Simulation summary

Pt(MeCp)Me3 adsorbed on Si0.5Ge0.5(100)-(2×1), with one Cl on each dimer atom, coverage 0.82 × 10¹⁴ cm⁻², molecular state
functional: rev-vdW-DF2//r2SCAN+rVV10
remark: not checked against measurements; one random arrangement of the alloy
adsorption energy (negative if bound): -0.46 eV

CH3CH2CH3 adsorbed on Cu(111)
functional: optB88-vdW//rev-vdW-DF2
remark: the same calculation in rev-vdW-DF2 missed its lab check
adsorption energy (negative if bound): -0.39 eV
formation energy (against CH4(g) and H2(g)): 0.95 eV

HfCp2Me2 adsorbed on hydroxylated monoclinic ZrO2(-111), with 4.5 bridging OH per nm², coverage 0.75 per nm², intact
functional: r2SCAN+rVV10
remark: not checked against measurements; a bond of the surface opens
adsorption energy (negative if bound): -1.07 eV

CoCp(CO)2 adsorbed on bare Ni(111), coverage 1.20 × 10¹⁴ cm⁻², molecular state
functional: r2SCAN+rVV10
remark: this method missed its lab check
adsorption energy (negative if bound): -2.84 eV

ZrCl$_4$ on unpassivated InP(110), coverage 0.68 × 10¹⁴ cm⁻², molecular state
functional: rev-vdW-DF2//r2SCAN+rVV10
remark: the same calculation in r2SCAN+rVV10 missed its lab check
adsorption energy (negative if bound): -1.23 eV

GaCl$_3$ on a Si(100)-(2×1) slab whose dimers each hold one OH and one H, with all OH on the same side of the row, coverage 0.85 × 10¹⁴ cm⁻², molecular state
functional: r2SCAN+rVV10
remark: not checked against measurements; counts from the monomer, though the vapour can be largely dimers
adsorption energy (negative if bound): -1.54 eV

H$_2$O$_2$* on m-HfO$_2$(001) fluorinated with 7.6 bridging F per nm², coverage 0.95 × 10¹⁴ cm⁻², molecular state
functional: rev-vdW-DF2//r2SCAN+rVV10
remark: not checked against measurements; one of several forms of this termination; the surface is metastable, as it has a lower form
adsorption energy (negative if bound): -1.29 eV

Co(acac)3 adsorbed on α-cristobalite SiO2(101) with 4.9 single silanols per nm², coverage 0.61 × 10¹⁴ cm⁻², molecular state
functional: HSE06-D3//r2SCAN+rVV10
remark: the same calculation in r2SCAN+rVV10 missed its lab check
adsorption energy (negative if bound): -1.44 eV

Mn(EtCp)2 adsorbed on hydroxylated α-Al2O3(0001), with 15.3 bridging OH per nm², coverage 0.73 per nm², intact
functional: rev-vdW-DF2//r2SCAN+rVV10
remark: not checked against measurements
adsorption energy (negative if bound): -0.88 eV

CH2NH adsorbed on Ru(10-15)
functional: r2SCAN+rVV10//rev-vdW-DF2
remark: the same calculation in rev-vdW-DF2 missed its lab check
adsorption energy (negative if bound): -2.60 eV
formation energy (against CH4(g), NH3(g) and H2(g)): 0.08 eV

AlF$_3$* on Al-terminated RuAl(100)
functional: r2SCAN+rVV10//rev-vdW-DF2
remark: the same calculation in rev-vdW-DF2 missed its lab check
adsorption energy (negative if bound): -3.03 eV
formation energy (against Al(s), HF(g) and H2(g)): -6.82 eV

H$_2$O on the fluorinated anatase TiO$_2$(101) surface, terminal F 5.2 nm⁻², bridging F 5.2 nm⁻², coverage 0.86 × 10¹⁴ cm⁻², molecular state
functional: rev-vdW-DF2//r2SCAN+rVV10
remark: not checked against measurements
adsorption energy (negative if bound): -0.26 eV

acetone adsorbed on bare CoSi2(111), ending in a Si-Co-Si trilayer, coverage 0.91 per nm², intact
functional: vdW-DF2
remark: not checked against measurements; a bond of the surface opens
adsorption energy (negative if bound): -0.77 eV

CH$_4$ adsorbed on germanium (100)-(2×1) terminated with one Cl per dimer atom, coverage 0.78 × 10¹⁴ cm⁻², molecular state
functional: rev-vdW-DF2//r2SCAN+rVV10
remark: not checked against measurements
adsorption energy (negative if bound): -0.09 eV

Mo(CH2CHCH2)Cp(CO)2 adsorbed on Mo(110) precovered with 1.7 (Cp) per nm², 1.75 nm² cell
functional: r2SCAN+rVV10//rev-vdW-DF2
remark: the same calculation in rev-vdW-DF2 missed its lab check on clean surfaces; an adsorbed state may be short-lived
adsorption energy (negative if bound): -5.69 eV

Rh(Me-amd)(CO)2 adsorbed on Rh(111) precovered with 23.5 B per nm², 1.57 nm² cell, Me-amd: N,N'-dimethylacetamidinate
functional: r2SCAN+rVV10//rev-vdW-DF2
remark: the same calculation in rev-vdW-DF2 missed its lab check on clean surfaces; the surface itself rearranges; an adsorbed state may be short-lived; the layer has a lower arrangement that the search missed; the search may have missed a lower arrangement of the layer; the slab's lower magnetic state isn't used
adsorption energy (negative if bound): -3.10 eV

SiCl4 adsorbed on bare AlN(10-10), coverage 1.08 per nm², intact
functional: RPA@PBEsol//r2SCAN+rVV10
remark: not checked against measurements; at best metastable, as a reacted form is lower in r2SCAN+rVV10
adsorption energy (negative if bound): -0.48 eV

cyclic fragment cyclo[CH(SiCl$_3$)CHCHCHCH] on the Si-terminated PtSi(011) slab (cell axes b < a < c)
functional: r2SCAN+rVV10//rev-vdW-DF2
remark: the same calculation in rev-vdW-DF2 missed its lab check
adsorption energy (negative if bound): -2.52 eV
formation energy (against HCl(g), SiH4(g), CH4(g) and H2(g)): 1.56 eV

adsorbed HCl on β-Si$_3$N$_4$(0001) with surface densities of 6.0 nm⁻² NH$_2$ and 6.0 nm⁻² NH, coverage 0.67 × 10¹⁴ cm⁻², molecular state
functional: ωB97M-V//r2SCAN+rVV10
remark: not checked against measurements; at best metastable, as a reacted form is lower in r2SCAN+rVV10
adsorption energy (negative if bound): -0.14 eV

Ru(EtCp)2 adsorbed on bare θ-TaN(0001), ending in Ta, coverage 1.12 × 10¹⁴ cm⁻², molecular state
functional: r2SCAN+rVV10
remark: this method missed its lab check; the program warned about an electronic state; partly dissociated, with a bond stretched by over 18%; the surface is metastable, as it has a lower form; at best metastable, as a reacted form is lower in r2SCAN+rVV10
adsorption energy (negative if bound): -4.39 eV

MeSH adsorbed on bare β-Mo2N(001), coverage 0.69 × 10¹⁴ cm⁻², molecular state
functional: RPBE
remark: the same calculation in r2SCAN+rVV10 missed its lab check; the surface is metastable, as it has a lower form; at best metastable, as a reacted form is lower in r2SCAN+rVV10
adsorption energy (negative if bound): -0.54 eV

HI adsorbed on Al/Sc-terminated Al3Sc(111)
functional: optB88-vdW//rev-vdW-DF2
remark: the same calculation in rev-vdW-DF2 missed its lab check
adsorption energy (negative if bound): -0.56 eV

AlH$_2$F adsorbate on γ-phase TiAl(110) with Al termination
functional: optB88-vdW//rev-vdW-DF2
remark: the same calculation in rev-vdW-DF2 missed its lab check; a bond is so stretched that an adsorbate may be little more than its pieces
adsorption energy (negative if bound): -1.92 eV
formation energy (against Al(s), HF(g) and H2(g)): -2.59 eV

AlF3 adsorbed on Al-terminated Al3Ti(110)
functional: r2SCAN+rVV10//rev-vdW-DF2
remark: the same calculation in rev-vdW-DF2 missed its lab check
adsorption energy (negative if bound): -2.41 eV
formation energy (against Al(s), HF(g) and H2(g)): -6.20 eV